PBEsol run on Mn at the Σ11 (113)[1-10] symmetric tilt grain boundary in fcc Ir, substituting for Ir, 2.72 solute atoms per nm² finished: m_Mn, magnetic moment of the Mn solute = 2.66 Bohr magnetons